DFT results

| Formula | Method | Remark | Adsorption energy from the free atom (negative if bound) [eV] |
|---|---|---|---|
| a single Ru adatom on one layer of pseudomorphic Nb on Ta(110) | RPBE | the same calculation in r2SCAN+rVV10 missed its lab check on metal adatoms; the added element's arrangement is assumed | -5.853 |